added Re atom in a-NbN, initially placed in the largest voids and relaxed, averaged over sites by r²SCAN (remark: a learned potential made the glass) -> Bader charge of Re (at rest) 0.24 e, Bader volume of Re (at rest) 17.3 Å³, magnetic moment of Re (at rest) 0 μB, distance from Re to its nearest atom (at rest) 2.02 Å
added Re atom in a-Ru₅₀Ti₅₀, initially placed in the largest voids and relaxed, averaged over sites by r²SCAN (remark: a learned potential made the glass) -> Bader charge of Re (at the easiest hop's saddle) -0.76 e, Bader volume of Re (at the easiest hop's saddle) 19.9 Å³, magnetic moment of Re (at the easiest hop's saddle) 0 μB, distance from Re to its nearest atom (at the easiest hop's saddle) 2.43 Å